{"compound": "P-3m1 TiTe2(0001) on F-43m YPtSb(110)", "method": "r2SCAN+rVV10", "remark": "this method failed a lab check: work of separation", "interfacial work of separation [J/m^2]": 0.916}
{"compound": "ZrW2(111)/La4Ti3O12(0001)", "method": "r2SCAN+rVV10", "remark": "this method failed a lab check: work of separation", "interfacial work of separation [J/m^2]": 2.81}
{"compound": "NiSi2(111)/Ta3I7(001)", "method": "r2SCAN+rVV10", "remark": "this method failed a lab check: work of separation", "interfacial work of separation [J/m^2]": 0.222}
{"compound": "YIr2(111)/ScB2(0001)", "method": "r2SCAN+rVV10", "interfacial work of separation [J/m^2]": 5.93, "shortest interatomic distance across the interface [Å]": 2.35, "contact potential V_c [eV]": -1.87}
{"compound": "Li2Te(111)/BaMg2As2(0001)", "method": "r2SCAN+rVV10", "interfacial work of separation [J/m^2]": 1.04, "shortest interatomic distance across the interface [Å]": 2.59, "interface dipole potential [eV]": -0.875}
{"compound": "Sn(100)/La2BiO2(103)", "method": "r2SCAN+rVV10", "interfacial work of separation [J/m^2]": 0.806, "shortest interatomic distance across the interface [Å]": 2.36, "contact potential V_c [eV]": 0.530}
{"compound": "V8N(100)/Sr3BiN(110)", "method": "r2SCAN+rVV10", "remark": "this method failed a lab check: work of separation", "interfacial work of separation [J/m^2]": 2.08}
{"compound": "I4/mcm CuAl2(101) on Cmcm HfGe2(001)", "method": "r2SCAN+rVV10", "interfacial work of separation [J/m^2]": 1.94, "shortest interatomic distance across the interface [Å]": 2.37, "contact potential V_c [eV]": 0.386}
{"compound": "Ia-3 Lu2O3(110) on F-43m GaAs(110)", "method": "r2SCAN+rVV10", "interfacial work of separation [J/m^2]": 0.701, "shortest interatomic distance across the interface [Å]": 1.88, "interface dipole potential [eV]": -1.20}
{"compound": "Fm-3m CaTe(100) on I-42d CuGaS2(110)", "method": "r2SCAN+rVV10", "interfacial work of separation [J/m^2]": 0.432, "shortest interatomic distance across the interface [Å]": 2.72, "interface dipole potential [eV]": -1.08}
{"compound": "P63/mmc Pt2Si3(0001) on P63/mmc Ru(0001)", "method": "r2SCAN+rVV10", "interfacial work of separation [J/m^2]": 3.96, "shortest interatomic distance across the interface [Å]": 2.30, "contact potential V_c [eV]": -0.391}
{"compound": "Si(110)/GdAlO3(001)", "method": "r2SCAN+rVV10", "interfacial work of separation [J/m^2]": 2.10, "shortest interatomic distance across the interface [Å]": 1.77, "interface dipole potential [eV]": 2.22}
{"compound": "MoC(11-20)/Cu(100), lattice match 4", "method": "r2SCAN+rVV10", "interfacial work of separation [J/m^2]": 3.43, "shortest interatomic distance across the interface [Å]": 2.02, "contact potential V_c [eV]": -0.287}
{"compound": "Ag(111)/KAgO(110), lattice match 2", "method": "r2SCAN+rVV10", "remark": "this method failed a lab check: work of separation", "interfacial work of separation [J/m^2]": 0.616}
{"compound": "NaCl(100)/Al5C3N(0001)", "method": "r2SCAN+rVV10", "interfacial work of separation [J/m^2]": 0.309, "shortest interatomic distance across the interface [Å]": 2.85, "interface dipole potential [eV]": -0.390}
{"compound": "Pd2Si(11-21)/CuInTe2(110)", "method": "r2SCAN+rVV10", "remark": "this method failed a lab check: work of separation", "interfacial work of separation [J/m^2]": 1.16}
{"compound": "Ta2N(11-2-1)/cubic CdS(110)", "method": "r2SCAN+rVV10", "remark": "this method failed a lab check: work of separation", "interfacial work of separation [J/m^2]": 1.99}
{"compound": "Sn(100) on Al2O3(11−20) (corundum structure)", "method": "r2SCAN+rVV10", "remark": "this method failed a lab check: a work of adhesion's change between two substrates", "interfacial work of separation [J/m^2]": 0.590, "W_adh (upper limit 2 × metal surface energy) [J/m^2]": 0.589, "Young contact angle θ_Y [degrees]": 90.5, "measured": "Sn on Al2O3: work of adhesion 0.204 J/m² (liquid metal, at metal's melting point)"}
{"compound": "YMg(100)/Ca3Ti2O7(100)", "method": "r2SCAN+rVV10", "remark": "this method failed a lab check: work of separation", "interfacial work of separation [J/m^2]": 2.28}
{"compound": "R-3m Ge4As2Te7(0001) on P63/mmc WSe2(0001)", "method": "r2SCAN+rVV10", "interfacial work of separation [J/m^2]": 0.276, "shortest interatomic distance across the interface [Å]": 3.62, "interface dipole potential [eV]": 0.0373}
{"compound": "V2AlC(0001)/LiGa(111)", "method": "r2SCAN+rVV10", "interfacial work of separation [J/m^2]": 2.38, "shortest interatomic distance across the interface [Å]": 2.46, "contact potential V_c [eV]": 1.75}
{"compound": "Ta4AlC3(0001)/ZrTe5(010)", "method": "r2SCAN+rVV10", "interfacial work of separation [J/m^2]": 1.86, "shortest interatomic distance across the interface [Å]": 2.71, "contact potential V_c [eV]": 0.439}
{"compound": "cubic ZnS(110)/GaP(110)", "method": "r2SCAN+rVV10", "interfacial work of separation [J/m^2]": 1.66, "shortest interatomic distance across the interface [Å]": 2.32, "interface dipole potential [eV]": -0.0637}
{"compound": "ZnCr2O4(110)/Ba2BiSbO6(11-20)", "method": "r2SCAN+rVV10", "interfacial work of separation [J/m^2]": 2.12, "shortest interatomic distance across the interface [Å]": 1.96, "interface dipole potential [eV]": 1.06}